Calculated properties

Compound & System & Functional & F_restoring on Se at t = 14.93 fs [eV/Å] & F_restoring on Se at t = 32.44 fs [eV/Å] & F_restoring on Se at t = 52.03 fs [eV/Å] & F_restoring on Se at t = 86.06 fs [eV/Å] & F_restoring on Se at t = 128.06 fs [eV/Å] & F_restoring on Se at t = 176.06 fs [eV/Å] \\
\hline
monolayer of WSe2 & recoil ejection of Se from the surface, kick along the outward normal to the Se atom, which has 3 Se-W bonds to the surface and is outermost, 1.51 nm² cell at 0 K, one trajectory after a recoil of 6.259 eV & r2SCAN molecular dynamics & 3.90 & 3.55 & 2.79 & 0.50 & 0.30 & 0.19 \\